Computed values

When ScTi<sub>4</sub>N<sub>5</sub> (I4/m, no. 87) (spin-orbit: if heavy) is calculated with isotropic Eliashberg theory in r²SCAN, the isotropic Eliashberg T<sub>c</sub> (r2SCAN, SOC-corrected where applicable) is 9.7 K. When Ra<sub>2</sub>Pd<sub>2</sub>Au (Cmce, no. 64) (spin-orbit: if heavy) is calculated with Eliashberg theory (on r²SCAN's linear response, with PBEsol's spin-orbit correction), the isotropic Eliashberg T<sub>c</sub> (r2SCAN, SOC-corrected where applicable) is 0.4 K, the anisotropic Migdal–Eliashberg critical temperature T<sub>c</sub> (r²SCAN, SOC-corrected where applicable) is 0.5 K, the EPC constant λ (r2SCAN, SOC-corrected where applicable) is 0.49, the logarithmic average phonon frequency ω<sub>log</sub> in r2SCAN, including any spin-orbit correction is 5.7 meV, the Sommerfeld constant from r2SCAN with any spin-orbit coupling correction included is 10.23 mJ/(mol K²) and the clean-limit London penetration depth (r2SCAN, with any spin-orbit correction) is 83 nm. When Ti<sub>4</sub>P<sub>3</sub>S (P-3m1, no. 164) (spin-orbit: if heavy) is calculated with isotropic Eliashberg theory in r²SCAN, the isotropic Eliashberg T<sub>c</sub> (r2SCAN, SOC-corrected where applicable) is 0.0 K. When Ac<sub>4</sub>OsCI<sub>2</sub> (P-3m1, no. 164) (spin-orbit: if heavy) is calculated with Eliashberg theory (on r²SCAN's linear response, with PBEsol's spin-orbit correction), the isotropic Eliashberg T<sub>c</sub> (r2SCAN, SOC-corrected where applicable) is 0.5 K, the anisotropic Migdal–Eliashberg critical temperature T<sub>c</sub> (r²SCAN, SOC-corrected where applicable) is 0.9 K, the EPC constant λ (r2SCAN, SOC-corrected where applicable) is 0.47, the logarithmic average phonon frequency ω<sub>log</sub> in r2SCAN, including any spin-orbit correction is 10.3 meV, the Sommerfeld constant from r2SCAN with any spin-orbit coupling correction included is 11.03 mJ/(mol K²) and the clean-limit London penetration depth (r2SCAN, with any spin-orbit correction) is 91 nm. We ran isotropic Eliashberg theory in r²SCAN on Nb<sub>5</sub>P<sub>3</sub> (I4/mcm, no. 140) (spin-orbit: if heavy) and found that its isotropic Eliashberg T<sub>c</sub> (r2SCAN, SOC-corrected where applicable) is 15.0 K. We ran isotropic Eliashberg theory in r²SCAN on TiVTc<sub>4</sub> (P4/mmm, no. 123) (spin-orbit: if heavy) and found that its isotropic Eliashberg T<sub>c</sub> (r2SCAN, SOC-corrected where applicable) is 1.9 K. We ran Eliashberg theory (on r²SCAN's linear response, with PBEsol's spin-orbit correction) on TaNbPo<sub>4</sub>Te<sub>2</sub> (Amm2, no. 38) (spin-orbit: if heavy) and found that its isotropic Eliashberg T<sub>c</sub> (r2SCAN, SOC-corrected where applicable) is 1.1 K, its anisotropic Migdal–Eliashberg critical temperature T<sub>c</sub> (r²SCAN, SOC-corrected where applicable) is 1.2 K, its EPC constant λ (r2SCAN, SOC-corrected where applicable) is 0.53, its logarithmic average phonon frequency ω<sub>log</sub> in r2SCAN, including any spin-orbit correction is 9.7 meV, its Sommerfeld constant from r2SCAN with any spin-orbit coupling correction included is 15.25 mJ/(mol K²) and its clean-limit London penetration depth (r2SCAN, with any spin-orbit correction) is 106 nm. When Mg<sub>2</sub>TiN<sub>2</sub> (P-3m1, no. 164) (spin-orbit: if heavy) is calculated with isotropic Eliashberg theory in r²SCAN, the isotropic Eliashberg T<sub>c</sub> (r2SCAN, SOC-corrected where applicable) is 0.3 K. We ran isotropic Eliashberg theory in r²SCAN on Mo3B4 (Immm) (spin-orbit: if heavy) and found that its isotropic Eliashberg T<sub>c</sub> (r2SCAN, SOC-corrected where applicable) is 12.2 K. When Sc<sub>3</sub>C<sub>2</sub>O (P-3m1, no. 164) (spin-orbit: if heavy) is calculated with isotropic Eliashberg theory in r²SCAN, the isotropic Eliashberg T<sub>c</sub> (r2SCAN, SOC-corrected where applicable) is 0.0 K. When K<sub>3</sub>Sr<sub>2</sub>P (R-3m, no. 166) (spin-orbit: if heavy) is calculated with isotropic Eliashberg theory in r²SCAN, the isotropic Eliashberg T<sub>c</sub> (r2SCAN, SOC-corrected where applicable) is 0.0 K. When Sc<sub>2</sub>NbMo<sub>2</sub>C<sub>4</sub>H (R3m, no. 160) (spin-orbit: if heavy) is calculated with isotropic Eliashberg theory in r²SCAN, the isotropic Eliashberg T<sub>c</sub> (r2SCAN, SOC-corrected where applicable) is 9.4 K.